First-principles data

1. Ga2AlN3 in P3m1: PBEsol on HSE06 bands+SOC isotropic average of the electron mobility at T = 300 K 1473 cm²/Vs, basal-plane component of the electron mobility tensor at 300 K 1465 cm²/Vs, c-axis electron mobility μ_n (300 K) 1490 cm²/Vs, μ_e along the stress axis at 300 K 1490 cm²/Vs, average electron mobility perpendicular to the stress at 300 K 1465 cm²/Vs, μ_h (300 K, directional average) 65.17 cm²/Vs
2. LiBeAs in P6_3/mmc: PET-OMat-S (machine-learned potential) isotropic shear modulus μ (Hill approximation) 34.15 GPa, modulus of elasticity (Hill average) 83.43 GPa, stiffness matrix element C11 184.0 GPa, stiffness matrix element C12 45.66 GPa, stiffness matrix element C13 17.53 GPa, stiffness matrix element C33 41.01 GPa